DFT results

HSE06 (partly with r²SCAN force constants) + T-matrix and Boltzmann transport gives the O vacancy in GaInZnO4 [R3m] (ordered model, O site with 1 Zn and 3 In neighbors, q = +2, defect density 1e20 cm⁻³, without phonon-carrier scattering, isotropic average) (remark: the same calculation in r2SCAN missed its lab check on dopants that give free carriers; the defect's scattering is probably a little low; the real, disordered material conducts heat much less well; a lower structure may have been missed; this charge state may not be the stable one) a lattice contribution to thermal conductivity at 300 K including boundary scattering with L_b = 20 nm of 5.13 W/m-K, a lattice contribution to thermal conductivity at 300 K including boundary scattering with L_b = 100 nm of 8.64 W/m-K and a lattice contribution to thermal conductivity at 300 K including boundary scattering with L_b = 1000 nm of 14.3 W/m-K. PBEsol (partly with r²SCAN force constants) + T-matrix and Boltzmann transport predicts that boron replacing gallium in wurtzite GaN (neutral charge state, defect density 1×10²⁰ cm⁻³) (remark: the same calculation in r2SCAN missed its lab check; from a small supercell, whose images affect the defect strongly) has a phonon thermal conductivity normal to the c-axis at 300 K of 148 W/m-K and a c-axis lattice thermal conductivity κ_L at 300 K of 142 W/m-K. r²SCAN + T-matrix and Boltzmann transport predicts that an interstitial lithium atom in wurtzite AlN (direction-averaged, q = +1, n_def = 1e20 cm⁻³, carrier-phonon scattering not included) (remark: this method missed its lab check on dopants that give free carriers; the defect's scattering is probably a little low) has a lattice contribution to thermal conductivity at 300 K including boundary scattering with L_b = 20 nm of 30.5 W/m-K, a lattice contribution to thermal conductivity at 300 K including boundary scattering with L_b = 100 nm of 71.7 W/m-K and a lattice contribution to thermal conductivity at 300 K including boundary scattering with L_b = 1000 nm of 148 W/m-K. HSE06 (partly with r²SCAN force constants) + T-matrix and Boltzmann transport predicts that strontium replacing silicon in 3C-SiC [F-43m] (charge state +2, 2 unpaired electrons, free-carrier scattering neglected, defect concentration 1 × 10²⁰ cm⁻³) (remark: the same calculation in r2SCAN missed its lab check on dopants that give free carriers; the defect's scattering is probably a little low; leaves out scattering by the defect's spin or reorientation; may not be converged in the phonon mesh; from a small supercell, whose images affect the defect strongly) has a κ_L (300 K, defect IFC perturbation only) of 197 W/m-K. HSE06 (partly with r²SCAN force constants) + T-matrix and Boltzmann transport gives palladium at a substitutional site in cubic diamond (C) (defect charge -1, spin moment 3 μ_B, phonon-electron scattering not included) (remark: the same calculation in r2SCAN missed its lab check on dopants that give free carriers; leaves out scattering by the defect's spin or reorientation; from a small supercell, whose images affect the defect strongly) a κ_lat(300 K) at a defect concentration of 1×10¹⁷ cm⁻³ of 2580 W/m-K, a lattice component of the thermal conductivity at 300 K with 1 × 10¹⁸ defects per cm³ of 2400 W/m-K, a κ_L at 300 K with 1 × 10¹⁹ defects/cm³ of 1660 W/m-K and a lattice thermal conductivity (LTC) with 1 × 10^20 defects/cm^3 at T = 300 K of 549 W/m-K. r²SCAN + T-matrix and Boltzmann transport predicts that rhenium replacing silicon in zinc-blende GeSi (ordered host, 1×10²⁰ defects per cm³ in charge state -1, excluding free-carrier scattering) (remark: this method missed its lab check on dopants that give free carriers; the real, disordered material conducts heat much less well) has a lattice thermal conductivity at 300 K with defect scattering from the mass difference only of 42.4 W/m-K and a κ_L (300 K, defect IFC perturbation only) of 85.4 W/m-K. HSE06 (partly with r²SCAN force constants) + T-matrix and Boltzmann transport predicts that lanthanum replacing aluminum in zinc-blende AlAs (charge state q = 0) (remark: the same calculation in r2SCAN missed its lab check; from a small supercell, whose images affect the defect strongly) has a κ_lat(300 K) at a defect concentration of 1×10¹⁷ cm⁻³ of 99.2 W/m-K, a lattice component of the thermal conductivity at 300 K with 1 × 10¹⁸ defects per cm³ of 93.3 W/m-K, a κ_L at 300 K with 1 × 10¹⁹ defects/cm³ of 67.3 W/m-K, a lattice thermal conductivity (LTC) with 1 × 10^20 defects/cm^3 at T = 300 K of 25.8 W/m-K and a 300 K lattice thermal conductivity at a defect density of 1E21 cm-3 of 7.13 W/m-K. PBEsol (partly with r²SCAN force constants) + T-matrix and Boltzmann transport gives Cl on O's site in alpha-Al2O3 [R-3c] (charge +1, no free-carrier scattering, averaged over directions) (remark: the same calculation in r2SCAN missed its lab check on dopants that give free carriers; the defect's scattering is probably a little low) a κ_lat(300 K) at a defect concentration of 1×10¹⁷ cm⁻³ of 36.5 W/m-K, a lattice component of the thermal conductivity at 300 K with 1 × 10¹⁸ defects per cm³ of 36.4 W/m-K, a κ_L at 300 K with 1 × 10¹⁹ defects/cm³ of 35.8 W/m-K, a lattice thermal conductivity (LTC) with 1 × 10^20 defects/cm^3 at T = 300 K of 31.4 W/m-K and a 300 K lattice thermal conductivity at a defect density of 1E21 cm-3 of 19.7 W/m-K. r²SCAN + T-matrix and Boltzmann transport predicts that hydrogen replacing phosphorus in zinc-blende InP (charge-neutral defect, H relaxed from the lattice site to an interstitial-like position next to a vacancy) (remark: this method missed its lab check) has a κ_lat(300 K) at a defect concentration of 1×10¹⁷ cm⁻³ of 63.4 W/m-K, a lattice component of the thermal conductivity at 300 K with 1 × 10¹⁸ defects per cm³ of 57.7 W/m-K, a κ_L at 300 K with 1 × 10¹⁹ defects/cm³ of 38.2 W/m-K, a lattice thermal conductivity (LTC) with 1 × 10^20 defects/cm^3 at T = 300 K of 17.5 W/m-K and a 300 K lattice thermal conductivity at a defect density of 1E21 cm-3 of 7.19 W/m-K. HSE06 (partly with r²SCAN force constants) + T-matrix and Boltzmann transport gives copper replacing gallium in ZB GaAs (q = -2, without phonon-carrier scattering) (remark: the same calculation in r2SCAN missed its lab check on dopants that give free carriers; the defect's scattering is probably a little low; the change in the bonds probably reaches beyond the atoms calculated) a κ_lat(300 K) at a defect concentration of 1×10¹⁷ cm⁻³ of 46.2 W/m-K, a lattice component of the thermal conductivity at 300 K with 1 × 10¹⁸ defects per cm³ of 46.0 W/m-K, a κ_L at 300 K with 1 × 10¹⁹ defects/cm³ of 44.5 W/m-K, a lattice thermal conductivity (LTC) with 1 × 10^20 defects/cm^3 at T = 300 K of 35.8 W/m-K and a 300 K lattice thermal conductivity at a defect density of 1E21 cm-3 of 19.5 W/m-K. PBEsol (partly with r²SCAN force constants) + T-matrix and Boltzmann transport predicts that C on Ga's site in α-Ga2O3 [R-3c] (charge +1, C relaxed off the site, no free-carrier scattering, 1e20 defects/cm³, averaged over directions) (remark: the same calculation in r2SCAN missed its lab check on dopants that give free carriers; the defect's scattering is probably a little low) has a lattice contribution to thermal conductivity at 300 K including boundary scattering with L_b = 20 nm of 4.88 W/m-K, a lattice contribution to thermal conductivity at 300 K including boundary scattering with L_b = 100 nm of 7.10 W/m-K and a lattice contribution to thermal conductivity at 300 K including boundary scattering with L_b = 1000 nm of 10.2 W/m-K. HSE06 (partly with r²SCAN force constants) + T-matrix and Boltzmann transport gives an interstitial arsenic atom in β-Si3N4 [P63/m] (q = +2, S = 1/2, n_def = 1 × 10²⁰ cm⁻³, no scattering by free electrons or holes) (remark: the same calculation in r2SCAN missed its lab check on dopants that give free carriers; the defect's scattering is probably a little low; leaves out scattering by the defect's spin or reorientation; this method makes the pure crystal's conductivity far too high; rough, as an atom is too loosely held to be harmonic) a phonon thermal conductivity normal to the c-axis at 300 K of 87.4 W/m-K and a c-axis lattice thermal conductivity κ_L at 300 K of 187 W/m-K. PBEsol (partly with r²SCAN force constants) + T-matrix and Boltzmann transport gives cobalt replacing magnesium in rock-salt MgO (q = +1, without phonon-carrier scattering) (remark: the same calculation in r2SCAN missed its lab check on dopants that give free carriers; the defect's scattering is probably a little low) a κ_lat(300 K) at a defect concentration of 1×10¹⁷ cm⁻³ of 54.2 W/m-K, a lattice component of the thermal conductivity at 300 K with 1 × 10¹⁸ defects per cm³ of 54.1 W/m-K, a κ_L at 300 K with 1 × 10¹⁹ defects/cm³ of 53.2 W/m-K, a lattice thermal conductivity (LTC) with 1 × 10^20 defects/cm^3 at T = 300 K of 46.5 W/m-K and a 300 K lattice thermal conductivity at a defect density of 1E21 cm-3 of 27.8 W/m-K. r²SCAN + T-matrix and Boltzmann transport gives interstitial P in diamond-cubic Ge [Fd-3m] (charge +1, no free-carrier scattering, 1e20 defects/cm³) (remark: this method missed its lab check on dopants that give free carriers) a κ_lat at 300 K with defect-induced IFC changes alone (defect mass set to zero) of 21.1 W/m-K. PBEsol (partly with r²SCAN force constants) + T-matrix and Boltzmann transport predicts that Be on Al's site in AlSb [F-43m] (charge -1, no free-carrier scattering, 1e20 defects/cm³) (remark: the same calculation in r2SCAN missed its lab check on dopants that give free carriers; the defect's scattering is probably a little low) has a lattice contribution to thermal conductivity at 300 K including boundary scattering with L_b = 20 nm of 4.40 W/m-K, a lattice contribution to thermal conductivity at 300 K including boundary scattering with L_b = 100 nm of 10.0 W/m-K and a lattice contribution to thermal conductivity at 300 K including boundary scattering with L_b = 1000 nm of 20.9 W/m-K. r²SCAN + T-matrix and Boltzmann transport gives germanium replacing beryllium in alpha-BeO (q = +2, w/o free-carrier scattering, directional avg.) (remark: this method missed its lab check on dopants that give free carriers; the defect's scattering is probably a little low) a κ_lat(300 K) at a defect concentration of 1×10¹⁷ cm⁻³ of 353 W/m-K, a lattice component of the thermal conductivity at 300 K with 1 × 10¹⁸ defects per cm³ of 346 W/m-K, a κ_L at 300 K with 1 × 10¹⁹ defects/cm³ of 298 W/m-K, a lattice thermal conductivity (LTC) with 1 × 10^20 defects/cm^3 at T = 300 K of 148 W/m-K and a 300 K lattice thermal conductivity at a defect density of 1E21 cm-3 of 39.7 W/m-K.